DFT results

We ran SevenNet-0 (machine-learned potential) on BaAgSeF [P4/nmm] and found that its formation energy is -2.05 eV/atom.

We ran MGGAC on CsF6LaZn [P312] and found that its mean electron effective mass is 0.66 m_e.

We ran r²SCAN+D3(BJ) on C2H8ClNOGe [P-1] (keeping the C2H8ClNOSi lattice) and found that its mean distance to the nearest neighbour is 1.314 Å and its mean distance from the Ge site to its 2 nearest neighbours is 1.508 Å.

We ran LDA on MoNb2S8Zr [Imm2] and found that its density of states within about 0.4 eV of the Fermi level is 0.662 states/eV per atom.